compound & symmetry & case & functional & remark & result \\
\hline
ordered Mg$_{0.25}$Zn$_{0.75}$Se & #8 & - & DFT-PBE & - & electron band mass 0.11 m_0 \\
Al$_2$FeRu & #123 & - & RPBE & doubtful & net magnetization 0.26 Bohr magnetons per atom \\
Li4NiHg2Sn & R3m & +1.6% uniaxial strain along [0001] & DFT-r2SCAN & - & theoretical energy gap 0.00 eV \\
BiRb$_3$ & #225 & under an applied pressure of 2 GPa & DFT-r2SCAN & - & hole effective mass m$_h$* harmonically averaged over directions 0.824 m_0 \\